When high quartz (silicon(IV) oxide) is calculated with WC, the relative total energy (Pna21 phase taken as zero) is 6.39 meV/atom.
We ran r²SCAN+rVV10 on Sc2O3 (space group R-3) and found that its relative total energy (Pna21 phase taken as zero) is 1.09 meV/atom.